Calculated properties

Q: What does DFT-HSE06 give for GaAl5Sb5As (space group Cm)?
A: The volume per atom is 28.2 Å^3/atom.